First-principles data

[rev-vdW-DF2] CrTaTe4 (space group P2/m), spins antiparallel between neighbouring (001) planes: volume = 27 A^3/atom
[MACE-MPA-0 (machine-learned potential)] Fe7CoMnNi5 (space group P4mm): volume = 11 A^3/atom